Computed values

Bi(0001) on TiO2-terminated BaTiO₃(001) by r²SCAN+rVV10 → film–substrate separation 2.62 Å
TiN(001) on NaTaO₃(010) by r²SCAN+rVV10 → film–substrate separation 2.13 Å
Ag(111) on WO₃(010) by r²SCAN+rVV10 → film–substrate separation 1.76 Å
Rh(111) on Sr-ended SrSnO3(010) (orthorhombic perovskite structure) by r²SCAN+rVV10 → film–substrate separation 2.35 Å
Ag(001) on TeO2(100) (paratellurite structure) by r²SCAN+rVV10 → film–substrate separation 2.25 Å
Ru(0001) on HfSiO₄(101) by r²SCAN+rVV10 → film–substrate separation 2.23 Å
Tl(0001) on Hf-terminated SrHfO₃(010) by r²SCAN+rVV10 → film–substrate separation 2.64 Å
Nb(110) on Y₂O₃(110) by r²SCAN+rVV10 → film–substrate separation 2.31 Å
Au(111) on SnO₂(101) by r²SCAN+rVV10 → film–substrate separation 2.13 Å
Ir(001) on baddeleyite-structured ZrO₂(1̄11) by r²SCAN+rVV10 → film–substrate separation 1.53 Å
Pd(001) on polar orthorhombic hafnia-structured HfO₂(110) by r²SCAN+rVV10 → film–substrate separation 2.08 Å
W(110) on Sc2Si2O7(110) (thortveitite structure) by r²SCAN+rVV10 → film–substrate separation 2.07 Å
Au(111) on LiNbO3(11−20) (lithium niobate structure) by r²SCAN+rVV10 → film–substrate separation 2.31 Å
Pt(001) on LiCl(110) by r²SCAN+rVV10 → film–substrate separation 2.35 Å
Ag(111) on SiO2(100) (rutile structure) by r²SCAN+rVV10 → film–substrate separation 2.78 Å
Ta(110) on baddeleyite-structured ZrO₂(001) by r²SCAN+rVV10 → film–substrate separation 1.38 Å
Rh(111) on corundum-structured Al₂O₃(112̄0) by r²SCAN+rVV10 → film–substrate separation 1.95 Å
RuAl(110) on Li-terminated LiAlO₂(101) by r²SCAN+rVV10 → film–substrate separation 2.01 Å
Na(110) on LaAlO3(11−20) (rhombohedral perovskite structure) by r²SCAN+rVV10 → film–substrate separation 1.73 Å
Nb(110) on BeO(101̄0) by r²SCAN+rVV10 → film–substrate separation 2.37 Å
CoAl(110) on YF₃(010) by r²SCAN+rVV10 → film–substrate separation 2.48 Å
Bi(0001) on LiNbO₃(112̄0) by r²SCAN+rVV10 → film–substrate separation 2.45 Å
Cr(110) on La2SiO5(−101) (X1 oxyorthosilicate structure) by r²SCAN+rVV10 → film–substrate separation 1.47 Å
Au(001) on LiTaO₃(101̄0) by r²SCAN+rVV10 → film–substrate separation 1.71 Å